Simulation summary

| Crystal | System | Method | Remark | Core-level Ru 3d5/2 binding-energy shift (relative to the substrate's own line) [eV] |
|---|---|---|---|---|
| bare RuAl(110) surface | surface Ru atom (bonded to 6 Al and 4 Ru, and to W and Cl of the adsorbate; 0.2 Å above the adsorbate-free surface's top heavy atom; one of 2 alike) beside reacted WCl5 (split into Cl3W (on Al and Ru) and 2 × Cl (on Al and Ru)), coverage = 1.00/nm2 | RPBE ΔSCF on r²SCAN+rVV10 geometries | its lab check passed, but had no case like this; other products may be lower | 0.77 |